DFT results

- Cd5FeY [P4/mmm, No. 123]: HSE06 hybrid DFT (remark: not the ground state) average DOS within approximately ±0.4 eV of the Fermi level 0.490 states/eV per atom, maximum site-projected spin moment 3.457 μ_B
- C4H12AgN2O6 [C2/c, No. 15]: r²SCAN+D3(BJ) average DOS within approximately ±0.4 eV of the Fermi level 0.108 states/eV per atom, G_Hill 11.99 GPa, isotropic Young's modulus in the Voigt–Reuss–Hill (VRH) scheme 31.12 GPa, Hill-averaged Poisson ratio 0.298